Simulation summary

At the PBE0-D3(BJ)//ωB97X-D3(BJ) level, the gas-phase dissociative ionization e⁻ + Al(SiMe3)Cl → AlCl⁺ + SiMe3 + 2 e⁻ (remark: not checked against measurements) shows a 0 K thermochemical threshold energy of 10.34 eV.
According to PBE0-D3(BJ)//ωB97X-D3(BJ), electron-impact ion-pair formation from gas-phase Ti(SH) giving Ti⁺ + SH⁻ (remark: not checked against measurements) has a 0 K thermochemical threshold energy of 7.73 eV.
According to DFT-PBEsol, an interstitial carbon atom (C$_{\mathrm{i}}$) in bixbyite indium oxide [Ia-3, #206] (in the most stable geometry along its diffusion pathway) (remark: a rival form or path lies close; not checked against measurements) has a P$_{min}$ (q = +4, E$_{F}$ at VBM), lowest principal value of the elastic dipole tensor P$_{ij}$ (P > 0 for expansion) of 18.7 eV, an intermediate principal value of the elastic dipole tensor (positive = expansive) for charge state +4, Fermi level at the VBM of 24.3 eV and a P$_{1}$ in the +4 charge state for E$_{F}$ = E$_{v}$ (elastic dipole principal values ordered P$_{1}$ ≥ P$_{2}$ ≥ P$_{3}$, positive for dilatation of the crystal) of 25.6 eV.
At the r2SCAN+rVV10 level, Ga/Ta co-doped tetragonal ZrO$_{2}$ (P42/nmc) with 12.5% Ga and 12.5% Ta on the cation sites (fully relaxed Zr$_{24}$Ga$_{4}$Ta$_{4}$O$_{64}$ supercell, one special quasi-random structure) (remark: this method missed its lab check) shows an energy difference from the polar Pca2_1 phase, E − E(Pca2_1) of -20.2 meV per formula unit.
At the ωB97X-D3(BJ) level, gaseous AlMe(nPr)⁻ (singlet, anion of: methyl(propyl)aluminium) shows a zero-point vibrational energy of 3.429 eV.
At the r2SCAN+rVV10 level, the reaction Si-N + CH3OH → Si-OCH3 + H-N of one molecule with one Si-N bond in a-SiCN:H (39 at.% H, Si$_{36}$N$_{22}$C$_{28}$H$_{54}$) (at one 1.79 Å bond picked for a low product, with the attacked Si bonded to 4 N, and the leaving N to 3 Si at angles of 112° and 127° to the bond, before the molecule comes) (remark: the glass is a bond-switching model) shows a QTAIM charge of the attacked Si center of 3.08 e and an atoms-in-molecules (AIM) net charge of the leaving nitrogen of -2.32 e.
At the PBEsol on rescaled r2SCAN geometries level, an interstitial chlorine atom (Cl$_{\mathrm{i}}$) in tantalum carbide [Fm-3m, #225] (Cl_C plus the kicked-out C atom, p_HCl = p_H$_{2}$ = 1 bar, competing compounds not considered) (remark: not checked against measurements; the small cell strains the interstitial, raising its energy) shows a log₁₀ c$_{eq}$ (dissolved Cl atoms per host atom, T = 100 °C) of -128.5, a log₁₀ c$_{eq}$ (dissolved Cl atoms per host atom, T = 400 °C) of -73.2 and a log₁₀ c$_{eq}$ (dissolved Cl atoms per host atom, T = 800 °C) of -47.5.
According to DFT-r2SCAN, an O atom (bonded to 1 In and 2 Zn; 2.90 Å from the defect) at an O vacancy holding two H (charge 0; as two H on metals; the missing O was bonded to 1 In, 1 Ga and 1 Zn; nearest metals Ga at 2.0 Å, Zn at 2.2 Å, In at 2.2 Å, Ga at 3.0 Å and Zn at 3.7 Å) in reduced-density amorphous InGaZnO$_{4}$ (ρ = 4.75 g cm⁻³) (remark: such values missed their lab check; a learned potential made the glass) has a ¹⁷O quadrupole coupling constant (C_Q) of 5.30 MHz and an EFG asymmetry parameter η of 0.51.
At the a collision-limit estimate on ωB97M-V//PBE0-D3(BJ) level, the gas-phase reaction SnCl4(NH3) → SnCl4 + NH3 (remark: not checked against measurements) shows an upper-limit estimate of log10(k$_{∞}$ / s⁻¹) at T = 200 °C of 10.2, an upper-limit estimate of log10(k$_{∞}$ / s⁻¹) at T = 300 °C of 11.3 and an upper-limit estimate of log10(k$_{∞}$ / s⁻¹) at T = 400 °C of 12.1.
According to rev-vdW-DF2, the band of the symmetric Ge-H stretch of GeH3 bonded to Si (one mode per cell) at the reacting site before the step GeH3* → GeH* + H2(g) (at two bonded surface atoms (Si-GeH3 and Si-H)) on Si(110) with adsorbed H covering the rest of the surface (cell area 1.3 nm²) has a vibrational frequency in the harmonic approximation of 2032 cm^-1.
According to r2SCAN on HSE06 geometries, a vacancy–oxygen defect pair (VSi–OC) in β-silicon carbide (3C polytype, charge +1, spin 3/2, about C3v symmetry, nucleus: Si with 4 C at 1.85 to 1.89 Å, 1.85 Å from the atom with the most spin, mean of 3 alike) (remark: a state with opposed spins is lower; not HSE06's ground state) has an integrated spin magnetization in the atom's Voronoi volume of 0.006 electrons.
According to r2SCAN ΔSCF, an O atom (bonded to 2 Hf at 1.95 to 1.97 Å with an angle of 108°; 2.7 Å from the defect's centre; 4.3 Å into the monoclinic HfO2(010) from the electrode's outer plane) at interstitial O (2.1 Å into the monoclinic HfO2(010) from the electrode's outer plane) in a stack of TiN(001)/m-HfO$_{2}$(010)/TiN(001) stack (remark: atoms' shifts narrowly missed their lab check; one small model of the interface; the stack has a lower, rebuilt form; includes a wider rearrangement of the stack; atoms move off their sites) has an O 1s binding energy shift with respect to the same atom without the defect of -0.70 eV.